r²SCAN predicts that orthorhombic Cd₂SSe (Pmc2₁) has a ρ_calc of 5.148 g/cm3, a mean nearest-neighbor separation of 2.574 angstrom, a lattice parameter a of 4.252 angstrom, a length of lattice vector b of 7.361 angstrom, a length of lattice vector c of 6.922 angstrom and a mean distance d_avg of the 4 nearest atoms from the Cd site of 2.602 angstrom.
r²SCAN predicts that In2Ga3AlP6 (P3m1) has a ρ_calc of 4.085 g/cm3, a mean nearest-neighbor separation of 2.394 angstrom, a lattice parameter a of 3.949 angstrom, a length of lattice vector c of 19.61 angstrom and a mean distance d_avg of the 4 nearest atoms from the P site of 2.431 angstrom.
r²SCAN gives orthorhombic Al₂Ta (Pmmn) a ρ_calc of 7.747 g/cm3, a mean nearest-neighbor separation of 2.799 angstrom, a lattice parameter a of 3.437 angstrom, a length of lattice vector b of 3.483 angstrom, a length of lattice vector c of 8.415 angstrom and a mean distance d_avg of the 12 nearest atoms from the Ta site of 2.922 angstrom.
r²SCAN+rVV10 predicts that hexagonal W₃MoSe₈ (P6̄m2) has a ρ_calc of 7.846 g/cm3, a mean nearest-neighbor separation of 2.528 angstrom, a lattice parameter a of 6.599 angstrom, a length of lattice vector c of 7.179 angstrom and a mean distance d_avg of the 3 nearest atoms from the Se site of 2.529 angstrom.